Computed values

DFT-r2SCAN predicts that the point defect V_{Sc}^0 in ScRh2Si (I4/mmm) (cell size N_atoms = 32) has a DOS within ~0.4 eV of EF of 0.321 states/eV per atom. DFT-PBEsol predicts that Ag9Cu (P4/m) has a DOS within ~0.2 eV of EF of 0.262 states/eV per atom. r2SCAN+D3(BJ)-ATM gives the point defect H_{i}^0 in CsH4AlO2F4 (C2/c) (supercell size: 24 atoms, reference: pure elements) an energy of formation of 2.5 eV. DFT-r2SCAN predicts that PdAgO2 (C2/m) has a mean atomic volume of 14 Å3/atom. optPBE-vdW predicts that the (001) surface of Sr3Au2Ge2 (C2/m) (14.5 Å film) has a DOS within ~0.2 eV of EF of 0.830 states/eV per atom. DFT-PBEsol gives Au8Al (I4/mmm) a DOS within ~0.2 eV of EF of 0.315 states/eV per atom. r2SCAN+D4 gives the (100) FrCuO2 surface (Cmcm) (thickness t = 5.5 Å) an electron affinity (EA) of 1.7 eV. MACE-MPA-0 (machine-learned potential) gives a free-standing 2D crystal of InSbTe3 (P2/m) (number of layers: 1) (remark: doubtful: it includes the strain energy of another functional's geometry) a formation enthalpy of -0.2 eV/atom. rVV10 gives BiI2Br (P1) an effective mass of electrons of 0.54 m₀. DFT-HSE06 gives ZrPt7Ge2 (I4/mmm) a theoretical electronic band gap of 0.0 eV. r2SCAN+D3(BJ) gives a free-standing 2D crystal of GeP (R-3m) (number of layers: 1) an electron affinity (EA) of 4.4 eV. DFT-PBEsol gives Rb2SrSnTe4 (I-42m) a formation enthalpy of -0.9 eV/atom. SevenNet-l3i5 (machine-learned potential) predicts that La3RhIn4 (Im-3m) has a highest Γ-point phonon frequency of the simulation cell of 138.8 1/cm. DFT (LDA) predicts that the (100) surface of Ta2NbGa2 (P4/mbm) (6.8 Å film) (remark: doubtful: it includes the strain energy of another functional's geometry) has an E_surf of 3.0 J m⁻². DFT-PBEsol predicts that the (010) surface of Co3NiCu3 (Imm2) (7.0 Å film) has a net magnetization of 0.8 μB/atom. DFT (LDA) gives the point defect Ir_{Al}^0 (site 2 of 2) in ordered IrGa0.2Al0.8 (P4/mmm) (supercell size: 40 atoms, reference: pure elements) (remark: doubtful: it includes the strain energy of another functional's geometry) an energy of formation of 3.7 eV. DFT-HSE06 predicts that the (110) MgPd2Cu surface (Fm-3m) (thickness t = 8.6 Å) has a DOS within ~0.2 eV of EF of 0.184 states/eV per atom. DFT-PBEsol gives the point defect V_{Pd}^0 in ZrPd2Ag (P4/mmm) (supercell size: 32 atoms, reference: pure elements) an energy of formation of 2.2 eV. DFT-HSE06 predicts that the (10-10) La3IrNi2Zn3 surface (P-62m) (thickness t = 12.3 Å) has a DOS within ~0.2 eV of EF of 0.571 states/eV per atom. DFT (LDA) gives ZrRhCuSi2 (I-4m2) a DOS within ~0.4 eV of EF of 0.492 states/eV per atom. r2SCAN+D3(BJ) gives the point defect As_{Se} (next to 3 Mo) in ordered W0.5Mo0.5SSe (P3m1) (1 in every 8 substituted) a ΔE_sub of 1.5 eV. DFT (LDA) predicts that Hf5S6Te4 (P3m1) (remark: doubtful: the average over energy may be far from the value at the Fermi level itself, and can even change the other way) has a DOS within ~0.4 eV of EF of 0.277 states/eV per atom. HSE03 gives the (010) Li2PbGeS3Se surface (Cm) (thickness t = 18.4 Å) an IP of 5.5 eV. r2SCAN+rVV10 predicts that 2H-NbSe2 has a unit cell dimension a of 3.463 Å and a length of lattice vector c of 12.99 Å. When it is measured, a = 3.44 Å. OFR2 gives the point defect Ag_{Mg} (next to 3 Mg, 3 Sn and 8 Y) in Mg3Y4Sn (R-3m) (1 in every 12 substituted) a DOS within ~0.4 eV of EF of 0.787 states/eV per atom. r2SCAN+rVV10 gives a neutral Mo interstitial in W2Mo2STe7 (P1) (24-atom cell) (remark: doubtful: the moment doesn't fit the electron count, so bands are partly filled on this k-mesh) a total spin moment per cell of 0.889 μ_B and a maximum atom-resolved spin moment of 0.596 μ_B. r2SCAN+D3(BJ) predicts that a free-standing 2D crystal of ordered Hf0.5Ti0.5Se1.25Te0.75 (Pm) (2-layer stack) has an average nearest-neighbour interatomic distance of 2.634 Å, a thickness between the outermost atoms of 10.10 Å and a mean layer spacing of 6.468 Å. DFT-HSE06 gives the point defect Si_{Ga} (next to 4 N) in Ga3AlN3As (Cm) (16.7% Si doping) a DOS within ~0.4 eV of EF of 0.053 states/eV per atom. HSE06+D3(BJ) predicts that HfSnS4 (C2/m) has a theoretical maximum bandgap in the neighbourhood of the Fermi energy of 1.059 eV and a theoretical HOMO-LUMO energy gap ΔEHL of 1.059 eV. DFT-PBEsol gives WAs (I4_1md) a DOS within ~0.2 eV of EF of 0.631 states/eV per atom and a mean Fermi velocity ⟨vF⟩ of 4.094 10⁵ m/s. HSE12 gives the (010) ordered Mg0.5Zn0.5S0.75Te0.25 surface (Cm) (thickness t = 4.0 Å) a theoretical Eg (direct) of 4.362 eV. MACE-MPA-0 (machine-learned potential) predicts that LiZrCu2Au2 (Imm2) has a VRH shear modulus G of 35.45 GPa, a Hill-averaged Young's modulus of 96.21 GPa, a highest Γ-point phonon frequency of the simulation cell of 307.4 1/cm, a ν (Hill average) of 0.357, a vL (polycrystal) of 3.923 km s⁻¹ and a shear sound speed (polycrystalline) of 1.851 km s⁻¹.